crystal; case; theory; remark; saturation coverage (until sites run out or further molecules gain over 0.6 eV less than the first) [molecules per nm²]
model SiOCH: methylated a-SiO2, 2.8 Si-CH3 nm⁻², 1.4 OH nm⁻²; inhibitor layer of trichloro(propyl)silane (bound by Si(nPr)Cl3 + H* → SiC3H7Cl2* + HCl), in-plane cell area 1.45 nm²; r2SCAN+rVV10; "this method missed its lab check on layers' densities and losses; another form might fill its gaps; one patch of a glass that a learned potential made; the slab may have a lower form; this layer may not form"; 0.7